First-principles data

La14Ti12O45 (space group P312) was studied in r²SCANh, where its ion-clamped dielectric constant equals 5.23.
Within DFT (r2SCAN), intermetallic HfTiTa3Nb3 (space group No. 166) (remark: the magnetic order is undecided) is found to have a magnetic moment of 0.1 μ_B/atom.